{"compound": "intermetallic MnPd14Ga", "space_group": "P4/mmm", "system": "Cd_Pd center (site 2 of 5), 1-in-28 replacement", "method": "HSE06 hybrid DFT", "DOS within ~0.4 eV of E_F [states/eV per atom]": 0.489, "spin polarization ratio near the Fermi energy [%]": -36.54, "maximum local spin moment [μ_B]": 4.423}
{"compound": "Ca4RhPd3", "space_group": "P4/mmm", "system": "neutral Ca vacancy, 32-atom cell, from the pure elements", "method": "SevenNet-l3i5 (machine-learned potential)", "energy of formation [eV]": 2.22}
{"compound": "ZrSnTe4 (zirconium tin telluride)", "space_group": "Cmc21", "system": "two-dimensional crystal, 1-layer slab", "method": "HSE12", "electron affinity [eV]": 3.71}
{"compound": "RbCl2F", "space_group": "P4/mmm", "system": "(110) surface, 11.2 Å film", "method": "r2SCAN meta-GGA", "VBM depth below vacuum [eV]": 6.44}